Calculated properties

Compound, Case, Functional, ⁶⁹Ga nuclear quadrupole coupling eQV_zz/h [MHz], Electric field gradient asymmetry parameter, Atomic spin population (Voronoi partitioning) [electrons], Integrated s spin density inside the atomic PAW sphere [electrons], Integrated p spin density inside the atomic PAW sphere [electrons], d-orbital spin population in the atom's PAW sphere [electrons]
gallium(III) nitride, "Fe_Ga–Zn_Ga pair, charge 0, spin 2, about C1 symmetry, nucleus: Ga with 4 N at 1.94 to 1.97 Å, 3.2 Å from the atom with the most spin", hybrid DFT (HSE06), 12.7, 0.09, 0.015, 0.005, 0.013, -0.001